According to rev-vdW-DF2//r2SCAN+rVV10, the etch step *Al + *OH + HI(g) → *Al-I + H2O(g) (HI turning OH into H2O) on AlN(10-10) facet whose top Al atoms each carry one OH and whose top N atoms each carry one H (0.93 nm² cell) (remark: not checked against measurements; the surface is metastable, as it has a lower form) has a reaction energy from separated reactants to separated products of -0.04 eV and a ΔE on going from isolated reactants to isolated products at the preferred site among those tested of -0.04 eV.

At the r2SCAN+rVV10 on rev-vdW-DF2 geometries level, an ordered monolayer of the silanetriol C12H28O3Si (O-H* + R-Si(OH)3 → O-Si(OH)2R* + H2O, R = dodecyl) on m-ZrO2(-111) (hydroxylated, 4.5 bridging OH per nm²) (4.51 molecules per nm², 2 per cell) (remark: not checked against measurements; the silanes aren't cross-linked; includes a rearrangement of the surface) shows a reaction energy per molecule relative to the uncoated surface and gas-phase molecules (negative = favorable) of -2.02 eV.

At the r2SCAN molecular dynamics level, the recoil ejection of Ge from the surface of bare Ge(100) p(2x2) slab with tilted dimers (kick 50° from the outward normal at a random open azimuth to the Ge atom, which has 3 Ge-Ge bonds to the surface and is outermost, 1.28 nm² cell at 0 K) (remark: this method missed its lab check on differences between elements' cohesive energies; a weaker kick sends it skimming sideways, and might free it in the end) shows an energy threshold for recoil-induced ejection (E_thr) of 10.7 eV and an E_th(recoil)/E_removal(frozen atoms) of 2.07.

At the r2SCAN on HSE06 geometries level, an Os atom occupying a Si lattice site in β-Si3N4 (charge -1, spin 1/2, about Cs symmetry, nucleus: Si with 4 N at 1.67 to 1.78 Å, 2.71 Å from the atom with the most spin) (remark: the isotropic part lacks core polarization) shows a ²⁹Si isotropic hyperfine coupling constant of -3.33 MHz and a b(²⁹Si) (A∥ = a + 2b) of -1.49 MHz.

At the r2SCAN on r2SCAN+rVV10 geometries level, intact adsorbed CO on amorphous HfO2 surface at a coverage of 6.7 F atoms per nm² (coverage 0.84 per nm²) (remark: one small patch, and a learned potential made the glass; the surface is metastable, as it has a lower form) shows an adsorbate-induced vacuum level shift relative to the adsorbate-free surface of -0.20 eV.

At the rev-vdW-DF2//r2SCAN+rVV10 level, the removal of one surface atom as AuCl(g) on initially bare Au(100), after adsorbing 5.9 Cl per nm² (1.34 nm² cell) (remark: not checked against measurements; an upper bound) shows a removal energy of the most easily removed site found, with surface species providing any ligands of 3.12 eV.

At the r2SCAN level, the (32-51) twin interface in Zr (hcp) (remark: not checked against measurements; r2SCAN puts another bulk phase lower; may depend on the cell's size) shows a work of separation (W_sep) of 2.94 J/m².

At the ωB97M-V/C-PCM//B3LYP-D4 level, the aqueous cleavage of the Si-Si bond of Si(OH)F-Si on an edge of a ten-atom cage cut from silicon and capped with H, as on a (100) face (a cluster model of silicon) by acid hydrolysis with H3O⁺ (3 further explicit waters, etchant at 1 mol/L, associative path) (remark: this method missed its lab check; probably too high, as the hydronium must stay beside the bond) shows a complexation free energy at 25 °C (reactant complex minus separated reactants) of 39.9 kJ mol⁻¹, a ΔG of TS1 for Si-O bond formation at 25 °C with respect to the separate reactants of 74.3 kJ mol⁻¹, a ΔG of the first intermediate (adduct) vs. separated reactants at 25 °C of 72.8 kJ mol⁻¹, a relative Gibbs energy of the adduct INT2 (25 °C, separated reactants as zero) of 115.0 kJ mol⁻¹, a Gibbs energy of the third transition state relative to the separated reactants, Si-Si breaks, 25 °C of 143.2 kJ mol⁻¹ and an INT3 free energy at 25 °C referenced to infinitely separated reactants (after bond scission, with a new group on the reaction center) of 139.3 kJ mol⁻¹.

According to r2SCAN+rVV10, a free-standing (-111) film of 6 cation layers cut from monoclinic (P21/c) HfO2 (with 2 H2O taken up on each face, doped with 2 Gd for Hf and 1 O vacancy per 44 Å² cell, dopants in the outermost cation layer) (remark: not checked against measurements) has an energy to dissolve cubic bixbyite Gd2O3 in the host and precipitate monoclinic HfO2 of -0.215 eV per Gd.

At the LDA on r2SCAN+rVV10 geometries level, a shorted capacitor of polar (Pca21) Hf0.5Zr0.5O2 (001) between W(110) electrodes (8 cation planes thick, ordered alloy, bcc W strained to fit the film, single domain, polarization counted from cubic fluorite, with Ga in place of all the outermost cations and 1/2 O removed for each outermost cation at its top interface) (remark: not checked against measurements; an interface reacted; such voltages were far off in lab checks, mostly with the wrong sign) shows a built-in voltage V_bi (top minus bottom electron barrier, D = 0) of 0.60 V.

According to RPBE//r2SCAN+rVV10, the removal of one surface atom as H2O(g) on initially bare a-InGaZnO4 with 3.4 HF adsorbed per nm² (1.16 nm² cell) (remark: not checked against measurements; a rebuilt layer, which a real surface needn't reach; an upper bound; one patch of a glass that a learned potential made) has a removal energy of the most easily removed site found, with surface species providing any ligands of 1.56 eV.

At the transition-state theory on PBEsol with r2SCAN+rVV10's prefactor level, Mo/Re(0001) (single adatom, B step, triangular microfacet) (remark: the same calculation in r2SCAN+rVV10 missed its lab check on barriers; the prefactor is assumed, and may be tenfold off) shows a single-path rate of adatom descent at the step via atomic exchange at 25 °C of 0.0011 s⁻¹, a single-path rate of adatom descent at the step via atomic exchange at 100 °C of 1.3 s⁻¹, a single-path rate of adatom descent at the step via atomic exchange at 250 °C of 4300 s⁻¹ and a single-path rate of adatom descent at the step via atomic exchange at 400 °C of 390000 s⁻¹.

At the r2SCAN ΔSCF on r2SCAN+rVV10 geometries level, an O atom (bonded to H and C, and to Ti of the surface; donating an H bond to F) of intact adsorbed MeOH on fluorinated anatase TiO2 (101), terminal F density 5.2 nm⁻², bridging F density 5.2 nm⁻² (coverage 0.86 per nm²) (remark: not checked against measurements) shows an O 1s BE shift from O bonded to H and C in methanol vapor of 0.79 eV, an initial-state part of the O 1s shift (relative to O bonded to H and C in gaseous MeOH) of 3.08 eV and a final-state (screening) part of the O 1s shift (relative to O bonded to H and C in gaseous MeOH) of -2.29 eV.

According to r2SCAN, Bi migration by the vacancy mechanism in Ta (space group Im-3m) (on Ta's site, paired with a vacancy of Ta) has a Bader atomic charge of bismuth in the transition-state configuration of -0.79 e, a magnetic moment of Bi at the transition state of 0 Bohr magnetons, a relaxation volume ΔV_rel at the transition state of -1.1 Å3 and a shortest Bi–Ta separation in the transition-state geometry of 2.94 angstrom.

According to PBEsol on HSE06 geometries, Al on La's site next to N on O's site in hexagonal La2O3 (space group P-3m1) (charge 0, spin 1/2, on the O site with 6 La at a mean 2.73 Å, about Cs symmetry, nucleus: La with 6 O at 2.38 to 2.75 Å and 1 N at 2.70 Å, 2.7 Å from the atom with the most spin, mean of 2 alike) (remark: this charge is never the stable one; the isotropic part lacks core polarization) has an isotropic hyperfine constant a_iso of ¹³⁹La of -18.9 MHz and a ¹³⁹La dipolar hyperfine term A_dip (A∥ = A_iso + 2A_dip) of 2.70 MHz.

At the RPBE//rev-vdW-DF2 level, Cl(ads) on Mo3Si(110) (Si termination, PF3 precoverage 3.7 nm⁻²) (1.35 nm² cell) (remark: the same calculation in rev-vdW-DF2 missed its lab check on clean surfaces) shows an adsorption energy E_ads (negative = bound) of -2.62 eV and an adsorption energy relative to that on the clean surface (positive = destabilized) of 0.26 eV.